{"formula": "hydroxyl-covered wurtzite ZnO(0001) (bridging OH coverage 5.6 nm⁻²)", "case": "reaction aniline → NHPh* + H* (by N-H scission), 1.08 nm² supercell, gas pressure 10 Pa", "xc": "transition-state theory on optB88-vdW//r2SCAN+rVV10", "remark": "r2SCAN+rVV10 missed its lab check on sticking probabilities; includes a rearrangement of the surface; the polar slab has an unscreened field", "decadic logarithm of the rate coefficient in s⁻¹ for reaction out of the adsorbed state at 250 °C": 10.3}
{"formula": "Mg_Zr at the 180° domain wall on (010) in polar orthorhombic ZrO₂ (space group Pca2_1)", "case": "tetragonal order reversed and polar layers in registry across the DW (local Pbca structure), defect charge -2, site (0, 0, 0) of the nonpolar reference cell, 1 defect/54 Å² of DW, DW propagation by O displacement across the cation plane", "xc": "r2SCAN+rVV10", "remark": "not checked against measurements", "energy barrier for moving the defect-free domain wall over the same wall area [eV]": 0.656}
{"formula": "gas-phase dissociation Ni(MeCp)2 → Ni(MeCp) + MeCp", "xc": "PBE0-D3(BJ)//ωB97X-D3(BJ)", "remark": "not checked against measurements", "dissociation energy at 0 K [eV]": 3.50}
{"formula": "GaFI₂ → GaFI + I (gas phase)", "xc": "PBE0-D3(BJ)//ωB97X-D3(BJ)", "remark": "not checked against measurements", "dissociation energy at 0 K [eV]": 2.82}
{"formula": "surface reaction Mo(N(CH₃)₂)_ads → Mo_ads + N(CH₃)₂_ads on Mo(321)", "xc": "RPBE//rev-vdW-DF2", "remark": "this method puts whole depositions too far uphill", "ΔE_rxn (species adsorbed separately) [eV]": -0.37}
{"formula": "amorphous oxide of In and Zn in the atomic ratio 1:1", "case": "O vacancy (charge +1; the missing O was bonded to 4 In; nearest metals In at 1.9 Å, In at 2.2 Å, In at 2.7 Å, In at 2.7 Å and Zn at 3.1 Å)", "xc": "LAK on r2SCAN geometries", "remark": "not checked against measurements; a learned potential made the glass; it may ionize in a larger cell; this form is never the stable one in HSE06", "standard deviation σ of the entire In, Ga and H hyperfine pattern in ESR [mT]": 386.6, "overall ESR hyperfine broadening from In, Ga and H nuclei (standard deviation σ, single dominant nucleus excluded) [mT]": 42.2, "participation ratio P of the spin distribution (~160-atom cell, whole cell = 1)": 0.061}
{"formula": "p(2×2) asymmetric-dimer reconstruction of clean Si(100)", "case": "B atom (bonded to 3 C, and to Si of the surface) of intact adsorbed BMe3, surface concentration Γ = 0.85 nm⁻²", "xc": "r2SCAN on r2SCAN+rVV10 geometries", "remark": "at best metastable, as a reacted form is lower", "B Bader charge (ground state) [e]": 1.68, "final-state partial charge on B from Bader analysis, including the charge of the core hole [e]": -0.26, "change in adsorbate Bader electron population from the ground state to the core-hole state (overestimates electron transfer)": 0.90}
{"formula": "beta-trisilicon tetranitride", "case": "P_Si–C_Si complex, charge -3, C1 symmetry, local vibrational mode: the 2nd highest of 5 found about its light atoms, in a phonon gap", "xc": "r2SCAN meta-GGA", "remark": "its lab check passed, but had no case like this; the defect has a further local mode, which wasn't calculated; further local modes may be missing", "harmonic wavenumber [cm-1]": 817, "harmonic frequency with ¹³C substituted for ¹²C at the defect C atom [cm-1]": 813, "ν̃_harm (¹⁴N → ¹⁵N at an N 1.71 Å from the defect P) [cm-1]": 815}
{"formula": "B_Si at a Si dangling-bond site backed by three O atoms near the SiO₂/4H-SiC{0001} interface", "case": "4.6 Å into the amorphous SiO₂ from interface 1, the Si face (0001) of 4H-SiC against SiO₂", "xc": "HSE06 hybrid DFT", "remark": "one site in one model; shallow levels aren't counted", "stable charge state across the 4H-SiC band gap [e]": 0.00}
{"formula": "Ga on Sn's site in free-standing monolayer 1T-SnS2", "xc": "HSE06 hybrid DFT", "remark": "such sites, shapes and spins missed their lab check", "total magnetic moment (spin only) in charge state 0 [μB]": 1, "separation between the Ga atom and its closest neighbour, S, for q = 0 [Å]": 2.38, "net atomic charge of Ga from Bader analysis, charge state 0 [e]": 1.40, "total magnetic moment (spin only) in charge state -1 [μB]": 0.0, "separation between the Ga atom and its closest neighbour, S, for q = -1 [Å]": 2.50, "net atomic charge of Ga from Bader analysis, charge state -1 [e]": 1.42}
{"formula": "PtCl₂(CO)₂ dissociation into PtCl₂(CO) and CO on the Si-terminated (011) surface of PtSi (lattice axes b < a < c)", "xc": "harmonic transition-state theory on r2SCAN+rVV10//rev-vdW-DF2", "remark": "the same calculation in rev-vdW-DF2 missed its lab check on barriers; it probably has a faster way to split; only an estimate, as no saddle converged", "log10 kb (s⁻¹ per site, unit coverages) at 300 °C": 6.5, "log10 of the reaction probability per gas-surface collision at 300 °C": 0.0}
{"formula": "the gas-phase dissociation EtC≡CEt⁺ → CH3CH2CC + C2H5⁺", "case": "parent molecule: 3-hexyne", "xc": "ωB97M-V//ωB97X-D3(BJ)", "remark": "not checked against measurements", "dissociation energy (T = 0 K) [eV]": 4.44}
{"formula": "bare Co(0001) versus amorphous SiO2 with 4.1 OH per nm²", "case": "initial uptake of tricarbonyl(trimethylenemethane)ruthenium after the inhibitor aniline (100 Pa; a full layer wherever it stays), precursor at 10 Pa", "xc": "transition-state theory on optB88-vdW//r2SCAN+rVV10 (no better than guessing on published processes)", "remark": "r2SCAN+rVV10 missed its lab check on sticking probabilities; first steps on ideal surfaces, not a film's selectivity; one patch of a glass that a learned potential made; the reference surface relaxed to a lower form; the slab has a lower form; this approach missed its lab check on selectivity; uptake on Co(0001) is rough", "log10 of the ratio of the uptake rate on Co(0001) to that on SiO₂ at 150 °C": -3.5}
{"formula": "otherwise hydrogen-covered silicon (110) surface", "case": "reaction SiHCl3(g) → SiHCl2* + Cl* (dissociative adsorption; SiHCl2 goes to the Ge atom and Cl to the Si atom) at two bonded surface atoms (bare Si and bare Ge), 1.25 nm² surface cell", "xc": "RPBE//r2SCAN+rVV10", "remark": "r2SCAN+rVV10 missed its lab check on barriers", "activation energy from the adsorbed state [eV]": 0.48, "saddle-point energy relative to the separated reactants [eV]": 0.73, "activation energy of the reverse reaction [eV]": 1.67, "energetic span of the reaction path (largest rise from any state to a later one) [eV]": 0.73}
{"formula": "Ga₂O₃ (amorphous)", "case": "O atom (bonded to 3 Ga; 2.93 Å from the defect) at an O vacancy holding two H (charge +2; as one H on metal and a hydroxyl; the missing O was bonded to 3 Ga; nearest metals Ga at 1.8 Å, Ga at 1.9 Å, Ga at 2.4 Å, Ga at 3.1 Å and Ga at 3.5 Å)", "xc": "r2SCAN meta-GGA", "remark": "not checked against measurements; a learned potential made the glass; without the cell's charged background, about 0.2 eV higher per unit of positive charge; with the core hole its sign may differ", "initial-state oxygen 1s core-electron binding energy minus its mean value in the film without defects [eV]": -0.61, "initial-state oxygen 1s core-electron binding energy minus that of the same atom without the defect [eV]": -0.14}
{"formula": "clean Ru(0001) surface", "case": "reaction HfCp(NMe2)3 → Hf(C5H5)(NMe2)2* + NMe2* (HfCp(NMe2)3 = (cyclopentadienyl)tris(dimethylamido)hafnium) at a full inhibitor layer of ethanol (bound by EtOH → C2H5O* + ½ H2; 5.7 per nm²), less one molecule per cell,, 1.57 nm² supercell", "xc": "r2SCAN+rVV10", "remark": "an unconfirmed saddle; the inhibitors move aside, over an unknown barrier", "Bader atomic charge of the Ru atom taking part in the reaction, at the transition state [e]": 0.03, "Bader atomic charge of the Hf atom taking part in the reaction, at the transition state [e]": 2.45, "Bader atomic charge of the N atom taking part in the reaction, at the transition state [e]": -1.14}
{"formula": "amorphous phase of AlN", "case": "one Ne atom", "xc": "PBE0-D3(BJ) on r2SCAN+rVV10 geometries", "remark": "not checked against measurements; a learned potential made the glass; in some cells counted from a lower form of the glass", "activation energy for diffusion, from the most stable site to the top of the easiest path through the glass (median of 5 cells) [eV]": 2.78}
{"formula": "Ta", "sg": "Im-3m", "case": "free-standing 1.17 nm thick (110) film, 5 atomic layers, with 6.5 Cl atoms/nm² adsorbed in an ordered layer on the top face, 300 K, current along [1-1-1], by projection on atomic spheres", "xc": "r2SCAN meta-GGA", "ballistic conductance fraction on the Cl adatoms [%]": 0.9, "relative contribution of atomic layer 1 from the top to the ballistic conductance [%]": 18.4, "relative contribution of atomic layer 2 from the top to the ballistic conductance [%]": 17.2, "relative contribution of atomic layer 3 from the top to the ballistic conductance [%]": 21.3, "relative contribution of atomic layer 4 from the top to the ballistic conductance [%]": 18.7, "relative contribution of atomic layer 5 from the top to the ballistic conductance [%]": 23.5}
{"formula": "bare W(110)", "case": "reaction Ru(EtCp)(NC4H4) → Ru(EtCp)* + NC4H4* (Ru(EtCp)(NC4H4) = (ethylcyclopentadienyl)(pyrrolyl)ruthenium), 1.13 nm² cell", "xc": "r2SCAN+rVV10", "remark": "this method missed its lab check on barriers; a higher saddle may lie on the way; crowded by its periodic images; the adsorbed molecule has a nearly broken bond", "activation barrier from the adsorbed state [eV]": 1.37}
{"formula": "isolated slab with 5 metal-atom layers built from bulk ferroelectric Pca21 Hf₀.₅Zr₀.₅O₂ in the (111) orientation", "case": "polar axis: c, cation order: alternating Hf/Zr planes, biaxial strain: +1.5%, adsorbates: none", "xc": "r2SCAN+rVV10", "remark": "not checked against measurements", "E_rel of the parent bulk at equal strain (ref. unstrained bulk m-phase, P21/c) [meV per cation]": 55.6, "E_vac(P+ face) − E_vac(P− face) [eV]": -1.28}
{"formula": "Cl substituting for Ti at the coincidence interface of C54 TiSi2(001) with Si-terminated 3C-SiC(111)", "case": "most stable site, one solute atom per 0.59 nm², matched at 3:7 surface cells, rotated by 10.7°, SiC strained by 1.6% and 1%, with a the shortest axis and c the longest", "xc": "r2SCAN meta-GGA", "remark": "an idealized interface, with no sites tried inside the SiC; the two sides sheared, so it depends on the coverage", "shortest Cl-Si distance from the solute [Å]": 2.08, "Bader charge of the Cl solute [e]": -0.86, "Hirshfeld-projected local moment on the Cl impurity atom [μB]": 0.00, "volume of the Voronoi polyhedron around the Cl solute [Å^3]": 18.3}
{"formula": "freestanding 1T-PtSe₂ monolayer with one In adatom", "xc": "r2SCAN+rVV10 + spin-orbit coupling", "remark": "such values missed their lab check", "(+/0) thermodynamic transition level above the valence band edge [eV]": 0.89, "(+/0) thermodynamic transition level below the conduction band edge [eV]": 0.51, "vacuum-aligned ε(+1/0) [eV]": -4.87, "(0/-) thermodynamic transition level above the valence band edge [eV]": 1.65, "(0/-) thermodynamic transition level below the conduction band edge [eV]": -0.25, "vacuum-aligned ε(0/-1) [eV]": -4.11}
{"formula": "amorphous InGaZnO₄ cooled from the melt at 3 K/ps", "case": "O atom (bonded to 2 In, 1 Ga and 1 Zn; 2.88 Å from the defect) at interstitial H (charge -1; as H on metal; nearest metals Zn at 1.7 Å, In at 1.8 Å, In at 2.8 Å, Ga at 3.3 Å and Zn at 3.5 Å)", "xc": "r2SCAN meta-GGA", "remark": "not checked against measurements; a learned potential made the glass; usually not the lowest form at this charge; without the cell's charged background, about 0.2 eV higher per unit of positive charge; with the core hole its sign may differ", "initial-state oxygen 1s core-electron binding energy minus its mean value in the film without defects [eV]": 0.18, "initial-state oxygen 1s core-electron binding energy minus that of the same atom without the defect [eV]": -0.13}
{"formula": "amorphous AlOF", "case": "ligand transfer F* + Hacac → acac* + HF, which hands acac to a top Al atom (originally bonded to 4 F and 2 O), 1.39 nm² cell", "xc": "RPBE//r2SCAN+rVV10", "remark": "not checked against measurements; includes a rearrangement after desorption; one site of one small amorphous model; other bonds change too; the product has a lower form; the starting site has a lower form", "reaction energy of the product desorption step [eV]": -0.56}
{"formula": "absorbed moisture (a single H2O, molecular or as two -OH groups) in amorphous indium-gallium-zinc oxide with a metal atom ratio of 1:3:2", "case": "Fermi level at the conduction band minimum, against water vapour", "xc": "HSE06 (relaxed in HSE06)", "remark": "a learned potential made the glass; not checked against measurements, and a related check on crystals missed; without dispersion", "standard deviation over sites beside voids of the formation energy (charge 0, as two hydroxyls) [eV]": 0.28, "standard deviation over sites beside voids of the formation energy (charge 0, as a whole molecule) [eV]": 0.20}
{"formula": "GaN(0001), with H on three in four of the top Ga atoms", "case": "band of the Ga-H stretch of GaH bonded to three N (9 modes per cell), 1.0 nm² cell", "xc": "r2SCAN+rVV10", "remark": "the slab has an unscreened polarization field", "minimum harmonic wavenumber among the band's modes [cm-1]": 1987, "ν̃_harm of the band's highest-wavenumber component [cm-1]": 2015}
{"formula": "CuAl", "sg": "C2/m", "case": "(001) surface, outer planes as cut: Al/Al/Cu2/AlCu at depths of 0.0/0.2/1.5/2.8 Å, axes: 12.1 × 4.1 × 6.9 Å", "xc": "rev-vdW-DF2", "remark": "not checked against measurements", "surface energy σ (at mid-range chemical potentials) [J/m2]": 1.59, "surface energy σ (Al-poor limit) [J/m2]": 1.62, "surface energy σ (Al-rich limit) [J/m2]": 1.56}
{"formula": "W vacancy (V_W) in an unsupported 2H-WS₂ monolayer", "xc": "HSE06 hybrid DFT", "remark": "depends on the cell's size; not checked against measurements", "defect formation energy in the neutral charge state, with the W chemical potential set by bcc W [eV]": 7.45, "formation energy of the neutral defect under W-rich conditions [eV]": 7.45, "formation energy of the neutral defect under S-rich conditions [eV]": 4.71}
{"formula": "TaReSi", "sg": "Ima2, #46", "case": "after r2SCAN structural relaxation, unit cell with c < a < b", "xc": "PBEsol + Boltzmann transport with a constant relaxation time", "remark": "the same calculation in r2SCAN missed its lab check on Hall coefficients for a constant mean free path", "normal Hall coefficient at 295 K (low field along a, negative for n-type conduction) [×10⁻¹⁰ m³/C]": 10.4, "weak-field ordinary Hall coefficient at 295 K with the magnetic field along the b axis [×10⁻¹⁰ m³/C]": -13.1, "weak-field ordinary Hall constant at 295 K for a c-axis field (positive if hole-like) [×10⁻¹⁰ m³/C]": 2.10, "orientationally averaged weak-field ordinary Hall coefficient at 295 K [×10⁻¹⁰ m³/C]": -0.217}
{"formula": "TiO₂:Gd,Ta (rutile, 1 Gd_Ti + 1 Ta_Ti in 8 f.u.)", "case": "lowest-energy configuration found, zero stress, space group P1", "xc": "r2SCAN+rVV10", "remark": "not checked against measurements; 4f levels left out", "normalised weight w_O at the valence band edge": 0.98, "fraction of Ti character at the bottom of the conduction band": 0.92, "fraction of O character at the bottom of the conduction band": 0.05}
{"formula": "neutral B atom interacting with a neutral Y atom in vacuum", "case": "spin treatment: unrestricted, state: lowest found", "xc": "scalar-relativistic r2SCAN", "expectation value of S² at a separation of 0.4 Å": 0.00, "expectation value of S² at a separation of 0.45 Å": 0.00, "expectation value of S² at a separation of 0.5 Å": 0.00, "expectation value of S² at a separation of 0.6 Å": 0.00, "expectation value of S² at a separation of 0.7 Å": 0.00, "expectation value of S² at a separation of 0.8 Å": 0.00}
{"formula": "gas-phase reaction Si(CH3)3(OCH3) + Si(OH)(NH2)3 → Si(CH3)3(OSi(NH2)3) + CH3OH", "case": "second reactant: a molecular model of a silanol on nitride; surface modeled: silicon nitride", "xc": "r2SCAN-D4//ωB97X-D3(BJ)", "remark": "not checked against measurements", "heat of reaction ΔH at 298 K [kJ/mol]": -18.7}